Simulation summary

HSE06 on r2SCAN geometries run on amorphous InGaZnO4 of low density (5.53 g/cm³), O atom (bonded to 1 In, 1 Ga and 1 Zn; 2.55 Å from the defect) at an O vacancy holding two H (charge 0; as two H on metals; the missing O was bonded to 2 In and 2 Zn; nearest metals In at 2.0 Å, Zn at 2.2 Å, In at 2.3 Å, Zn at 2.5 Å and Zn at 3.5 Å) (remark: such values missed their lab check; a learned potential made the glass) finished: quadrupole coupling C_Q of ¹⁷O = 5.35 MHz